Computed values

Zn substituting for In (site 1 of 3) in In5Al2As7 (space group I-4m2) (1 in 10) was studied in HSE06 hybrid DFT (remark: doubtful), where its M_tot per cell equals 0.000 μ_B and its maximum local spin moment equals 0.000 μ_B.
A neutral Ga-on-Se antisite defect (site 1 of 3) in Ga3InSSe3 (space group R3m, no. 160) (32-atom supercell) was studied in TPSSh (remark: doubtful), where its M_tot per cell equals 0.000 μ_B and its maximum local spin moment equals 0.000 μ_B.